Ca1 Mg6 Y3 (P2_1/m) | r²SCAN | average QTAIM charge of Ca: 1.17 e | average QTAIM charge of Y: 0.94 e | average QTAIM charge of Mg: -0.67 e
Cr2 Cs1 Ga1 O8 (C2/m) | r²SCAN | average QTAIM charge of Cs: 0.93 e | average QTAIM charge of Ga: 2.10 e | average QTAIM charge of Cr: 2.22 e | average QTAIM charge of O: -0.93 e
Ir5ZnGa4 (P4/mmm) | r²SCAN | average QTAIM charge of Ir: -0.85 e | average QTAIM charge of Zn: 0.64 e | average QTAIM charge of Ga: 0.90 e
Ir1 Mo1 Pt1 V1 (Pmmm) | r²SCAN | average QTAIM charge of V: 1.19 e | average QTAIM charge of Mo: 0.76 e | average QTAIM charge of Ir: -0.90 e | average QTAIM charge of Pt: -1.04 e
Ba2 Co1 F6 (Cmce) | r2SCAN+U | average QTAIM charge of Ba: 1.72 e | average QTAIM charge of Co: 1.52 e | average QTAIM charge of F: -0.83 e
Ba4CuRe2O12 (C2/m) | r2SCAN+U | average QTAIM charge of Ba: 1.63 e | average QTAIM charge of Cu: 1.27 e | average QTAIM charge of Re: 3.06 e | average QTAIM charge of O: -1.16 e
W2AlSi3 (P4mm) | r²SCAN | average QTAIM charge of W: -0.50 e | average QTAIM charge of Al: 1.92 e | average QTAIM charge of Si: -0.30 e
chalcopyrite CdGeP2 (I-42d) | r²SCAN | average QTAIM charge of Cd: 0.64 e | average QTAIM charge of Ge: 0.79 e | average QTAIM charge of P: -0.71 e
As1 Ca1 O1 Sc1 (Pmma) | r²SCAN | average QTAIM charge of Ca: 1.49 e | average QTAIM charge of Sc: 1.82 e | average QTAIM charge of As: -1.86 e | average QTAIM charge of O: -1.45 e
Br4 I1 Mn1 (C2/c) | r2SCAN+U+rVV10 | average QTAIM charge of Mn: 1.38 e | average QTAIM charge of I: 0.44 e | average QTAIM charge of Br: -0.46 e
Ca1 O9 P3 Tl1 (P-6c2) | r²SCAN | average QTAIM charge of Tl: 0.87 e | average QTAIM charge of Ca: 1.69 e | average QTAIM charge of P: 3.88 e | average QTAIM charge of O: -1.58 e
Cd2 O8 Sn3 (C2/m) | r²SCAN | average QTAIM charge of Cd: 1.37 e | average QTAIM charge of Sn: 2.52 e | average QTAIM charge of O: -1.29 e
O8 Pu1 Te2 Tl2 (P-1) | r2SCAN+rVV10 | average QTAIM charge of Tl: 0.79 e | average QTAIM charge of Pu: 2.74 e | average QTAIM charge of Te: 2.33 e | average QTAIM charge of O: -1.12 e
Rh6 Ti3 Zr1 (P2_1/m) | r²SCAN | average QTAIM charge of Zr: 1.67 e | average QTAIM charge of Ti: 1.50 e | average QTAIM charge of Rh: -1.03 e
Ni4 Rh1 (I4/m) | r²SCAN | average QTAIM charge of Ni: 0.08 e | average QTAIM charge of Rh: -0.32 e
Cu2 Hf1 Te3 (P2_1/m) | r2SCAN+rVV10 | average QTAIM charge of Cu: 0.03 e | average QTAIM charge of Hf: 1.74 e | average QTAIM charge of Te: -0.60 e
Pt1 Rh1 V1 (Cmcm) | r²SCAN | average QTAIM charge of V: 1.25 e | average QTAIM charge of Rh: -0.39 e | average QTAIM charge of Pt: -0.86 e
FeNb2O6 (P42/mnm) | r2SCAN+U | average QTAIM charge of Fe: 1.55 e | average QTAIM charge of Nb: 2.91 e | average QTAIM charge of O: -1.23 e
AuAs2 (Pa-3) | r²SCAN | average QTAIM charge of Au: -0.24 e | average QTAIM charge of As: 0.12 e
AGSe (AgGaSe2) (Pmn2_1) | r2SCAN+rVV10 | average QTAIM charge of Ag: 0.32 e | average QTAIM charge of Ga: 1.05 e | average QTAIM charge of Se: -0.68 e
Cu1 Ni2 Pt2 (Immm) | r²SCAN | average QTAIM charge of Ni: 0.27 e | average QTAIM charge of Pt: -0.35 e | average QTAIM charge of Cu: 0.16 e
silver chromium diselenide (AgCrSe2) (R-3m) | r²SCAN | average QTAIM charge of Ag: 0.46 e | average QTAIM charge of Cr: 1.26 e | average QTAIM charge of Se: -0.86 e
Au2 Ba1 In1 Se4 (I222) | r2SCAN+rVV10 | average QTAIM charge of Ba: 1.48 e | average QTAIM charge of Au: 0.05 e | average QTAIM charge of In: 1.13 e | average QTAIM charge of Se: -0.68 e
C1 Co2 La2 Sn2 (C2/m) | r²SCAN | average QTAIM charge of La: 1.53 e | average QTAIM charge of Co: -0.40 e | average QTAIM charge of Sn: -0.54 e | average QTAIM charge of C: -1.18 e
TiNb5 (C2/m) | r²SCAN | average QTAIM charge of Ti: 0.95 e | average QTAIM charge of Nb: -0.19 e
As1 Ba1 Ir1 (P2_13) | r2SCAN+rVV10 | average QTAIM charge of Ba: 1.27 e | average QTAIM charge of Ir: -0.92 e | average QTAIM charge of As: -0.36 e
La6CoNiIn2 (P-1) | r²SCAN | average QTAIM charge of La: 1.07 e | average QTAIM charge of Co: -1.38 e | average QTAIM charge of Ni: -1.32 e | average QTAIM charge of In: -1.87 e
C24H26N4O6S2 (P-1) | r2SCAN+rVV10 | average QTAIM charge of C: 0.11 e | average QTAIM charge of H: 0.17 e | average QTAIM charge of O: -1.41 e | average QTAIM charge of N: -1.34 e | average QTAIM charge of S: 3.37 e
BaAlSi (Pnma) | r²SCAN | average QTAIM charge of Ba: 1.20 e | average QTAIM charge of Al: 1.07 e | average QTAIM charge of Si: -2.27 e
Ti3NbZn (C2/m) | r²SCAN | average QTAIM charge of Ti: 0.72 e | average QTAIM charge of Nb: -0.99 e | average QTAIM charge of Zn: -1.16 e
rubidium tetrafluoroaluminate (RbAlF4) (I4/mcm) | r²SCAN | average QTAIM charge of Rb: 0.92 e | average QTAIM charge of Al: 2.64 e | average QTAIM charge of F: -0.89 e
Al2 Pd1 Ru1 (P4/mmm) | r²SCAN | average QTAIM charge of Ru: -2.47 e | average QTAIM charge of Pd: -1.53 e | average QTAIM charge of Al: 2.00 e